First-principles data

r²SCAN+rVV10 with HSE06 band edges predicts that the trigonal PtS2(0001)/rock-salt LiI(100) interface has a valence band lineup (PtS2 measured from LiI) of 0.46 eV and a conduction band lineup (PtS2 measured from LiI) of -3.30 eV.

r²SCAN+rVV10 with HSE06 band edges predicts that F-43m AlP(110) on I-42d ZnSnP2(110) (remark: not checked against measurements) has a valence band lineup (AlP measured from ZnSnP2) of -0.87 eV and a conduction band lineup (AlP measured from ZnSnP2) of -0.32 eV.

r²SCAN+rVV10 with HSE06 band edges gives I-42d ZnSnP2(100) on F-43m InP(100), fit 2 (remark: not checked against measurements) a valence band lineup (ZnSnP2 measured from InP) of 0.18 eV and a conduction band lineup (ZnSnP2 measured from InP) of 0.52 eV.

r²SCAN+rVV10 with HSE06 band edges predicts that the hexagonal WSe2(0001)/tetragonal AlGaAs2(112) [zincblende (110)] interface has a valence band lineup (WSe2 measured from AlGaAs2) of 0.42 eV and a conduction band lineup (WSe2 measured from AlGaAs2) of 0.08 eV.

r²SCAN+rVV10 with HSE06 band edges predicts that the cubic Tm2O3(110)/cubic ZrO2(110) interface (remark: 4f levels left out) has a valence band lineup (Tm2O3 measured from ZrO2) of -0.40 eV and a conduction band lineup (Tm2O3 measured from ZrO2) of 0.25 eV.

r²SCAN+rVV10 with HSE06 band edges gives the tetragonal MgF2(100)/anti-Ruddlesden-Popper Ca4P2O(001) interface a valence band lineup (MgF2 measured from Ca4P2O) of -6.10 eV and a conduction band lineup (MgF2 measured from Ca4P2O) of 1.50 eV.

r²SCAN+rVV10 with HSE06 band edges gives Pna21 MgSiN2(010) on Fdd2 PdF4(100) a valence band lineup (MgSiN2 measured from PdF4) of 0.75 eV and a conduction band lineup (MgSiN2 measured from PdF4) of 3.38 eV.

r²SCAN+rVV10 with HSE06 band edges gives the orthorhombic CaBr2(010)/cubic ScPdSb(110) interface a valence band lineup (CaBr2 measured from ScPdSb) of -4.13 eV and a conduction band lineup (CaBr2 measured from ScPdSb) of 1.35 eV.

r²SCAN+rVV10 with HSE06 band edges predicts that I-42d SiO2(101) on P-3m1 CaCd2Sb2(10-11) has a valence band lineup (SiO2 measured from CaCd2Sb2) of -5.05 eV and a conduction band lineup (SiO2 measured from CaCd2Sb2) of 2.20 eV.

r²SCAN+rVV10 with HSE06 band edges gives I41/a NbO2(100) on P63mc InN(10-10) a valence band lineup (NbO2 measured from InN) of 0.37 eV and a conduction band lineup (NbO2 measured from InN) of 1.20 eV.

r²SCAN+rVV10 with HSE06 band edges predicts that the orthorhombic InI(010)/cubic MgTe2(110) interface has a valence band lineup (InI measured from MgTe2) of 0.15 eV and a conduction band lineup (InI measured from MgTe2) of -0.18 eV.

r²SCAN+rVV10 with HSE06 band edges predicts that the TiO2(112) [I41/amd]/eulytite-type Bi4Ge3O12(100) interface has a valence band lineup (TiO2 measured from Bi4Ge3O12) of -0.17 eV.